Simulation summary

Calculations on B on Mg's site in MgZnSe2 (space group P-4m2) (an ordered alloy) with DD-RSH-CAM yield a distance between B and its nearest neighbor Se in the +1 charge state of 2.11 Å, a B off-site displacement, q = +1 of 0.01 Å, a distance between B and its nearest neighbor Se in the -1 charge state of 2.15 Å and a B off-site displacement, q = -1 of 1.47 Å.
With DD-PBE0 on HSE06 geometries, we obtain for a pair made of a substitutional aluminum impurity at the zirconium site and a substitutional tungsten impurity at the hafnium site in hafnium zirconate (HfZrO$_4$) (space group Pc) (polar orthorhombic phase, Hf and Zr in alternate (001) planes, charge -3, spin 1, about C1 symmetry, nucleus: O with 1 Hf at 2.10 Å, 1 W at 2.11 Å and 2 Zr at 2.14 to 2.20 Å, 2.11 Å from the atom with the most spin) an isotropic ¹⁷O HFCC of 0.39 MHz, a ¹⁷O anisotropic hfi parameter (A∥ − a)/2 of 2.65 MHz, an electric quadrupole interaction constant eQV_zz/h of O-17 of -1.50 MHz and an atomic spin population (Voronoi partitioning) of 0.063 electrons.
Calculations on an N atom (in C5H14NSi; bonded to 2 C and Si, and to Ti of the surface) of reacted SiMe3(NMe2) (split into C5H14NSi (on Ti) and H (on Ti)) on clean Ti(0001) (adsorbed at an areal density of 0.84/nm²) with r²SCAN ΔSCF on r²SCAN+rVV10 geometries (remark: not checked against measurements; other products may be lower) yield a core-level N 1s binding-energy shift (relative to N bonded to 2 C and Si in gaseous SiMe3(NMe2), after adding the adsorbate-free surface's work function) of 0.26 eV, an initial-state contribution to ΔE$_B$(N 1s), referred to the vacuum level by adding the adsorbate-free slab's work function, relative to the N site with one Si and 2 C neighbors in (CH3)3SiN(CH3)2(g) of 2.94 eV and a N 1s XPS shift, final-state part (ref. N bonded to 2 C and 1 Si in SiMe3(NMe2) gas, Φ of adsorbate-free surface added) of -2.68 eV.
With rev-vdW-DF2, we obtain for the sublimation 1/2 In2(C8H15N2)2(Et)4(s) → InC12H25N2(g) (C8H15N2 has SMILES CCC(C)N=C1CCC[N-]1) (molecular crystal, space group P21/c, 2 formula units per primitive cell, hypothetical packing copied from the Al analogue) (remark: this method missed its lab check on differences between like compounds; the real compound may be bridged, and far less volatile; this functional's sublimation energies depend on the pseudopotentials) a vibrationless sublimation energy Δ$_{sub}$E at 0 K of 119.3 kJ/mol and a heat of sublimation at 298 K (approximated as static energy − 2RT) of 114.4 kJ/mol.